First-principles data

Q: What does HSE06 give for Al_Ni in NbNiB₂ [Pnma, orthorhombic] (12.5% Al)?
A: The electronic density of states near the Fermi level (within about 0.4 eV) is 0.249 states/eV per atom.

Task: estimate the mBEEF result for V_Te (q = 0) in Cu₃SiTe₄ [I4̄2m, tetragonal] (32-atom cell).
Answer: electronic density of states near the Fermi level (within about 0.4 eV) 0.406 states/eV per atom

Q: What does r2SCAN+SOC give for Cd_In in Hf₃InN₂ [P6₃/mmc, hexagonal] (1 in 6)?
A: The electronic density of states near the Fermi level (within about 0.4 eV) is 0.437 states/eV per atom.

Task: estimate the PBEsol result for Mn₃CuAl₄ [P4/mmm, tetragonal].
Answer: electronic density of states near the Fermi level (within about 0.4 eV) 0.526 states/eV per atom, DOS spin polarization near E_F -31.83 % and highest spin moment of any atom 2.277 μ_B

Q: What does HSE06 give for Pd substituting for Pt in V6PtIn [Pm-3] (1 in 4)?
A: The electronic density of states near the Fermi level (within about 0.4 eV) is 0.744 states/eV per atom.

Task: estimate the r2SCAN+rVV10 result for Cr₅WOs₂S₈ [P1, triclinic].
Answer: electronic density of states near the Fermi level (within about 0.4 eV) 0.461 states/eV per atom

Task: estimate the PBEsol result for SiGe17C2 [Cm] (close pair).
Answer: electronic density of states near the Fermi level (within about 0.4 eV) 0.097 states/eV per atom and defect–defect interaction energy (negative if attractive) 0.356 eV

Task: estimate the MS-PBEl result for Cu2Sn3 [P63/mmc].
Answer: electronic density of states near the Fermi level (within about 0.4 eV) 0.395 states/eV per atom

Q: What does PBEsol give for SbAs₂Se₆ [C2/c, monoclinic]?
A: The electronic density of states near the Fermi level (within about 0.4 eV) is 0.309 states/eV per atom, the shear modulus (VRH average) is 19.60 GPa, the polycrystalline Young's modulus (Hill) is 49.36 GPa, the VRH Poisson's ratio is 0.259, the polycrystalline longitudinal sound velocity is 3.248 km s⁻¹ and the transverse elastic wave velocity in the polycrystal is 1.851 km s⁻¹.

Task: estimate the AM05 result for Mg₄Rh₂AuCu [R3̄m, rhombohedral].
Answer: electronic density of states near the Fermi level (within about 0.4 eV) 0.382 states/eV per atom

Q: What does r2SCAN give for Pb_Sb in half-Heusler TiNiSb (1 in 8)?
A: The electronic density of states near the Fermi level (within about 0.4 eV) is 1.096 states/eV per atom.

Q: What does r2SCAN give for Pd substituting for Mn in L12 MnNi3 [Pm-3m] (1 in 8)?
A: The electronic density of states near the Fermi level (within about 0.4 eV) is 0.704 states/eV per atom, the DOS spin polarization near E_F is -45.61 %, the net μ_spin per cell is 42.26 μ_B and the highest spin moment of any atom is 3.666 μ_B.

Task: estimate the PBEsol result for TiCrIr6 [P-6m2].
Answer: electronic density of states near the Fermi level (within about 0.4 eV) 0.601 states/eV per atom

Q: What does PBEsol give for Cu_Ru (q = 0) in RuCuO₄ [Pnc2, orthorhombic] (24-atom cell)?
A: The electronic density of states near the Fermi level (within about 0.4 eV) is 0.649 states/eV per atom.

Q: What does PBEsol give for Sc₂CuC₂ [C2/m, monoclinic]?
A: The electronic density of states near the Fermi level (within about 0.4 eV) is 0.492 states/eV per atom.

Task: estimate the HSE06 result for Co substituting for Cu in Cu2GaAl3 [P-4m2] (1 in 8).
Answer: electronic density of states near the Fermi level (within about 0.4 eV) 0.277 states/eV per atom